First-principles data

r2SCAN predicts that KTeSe (I-42d) has a heat of formation of -0.79 eV per atom.
r2SCAN gives Zr2B2C (R-3m) a mean atomic volume of 11.4 Å3/atom.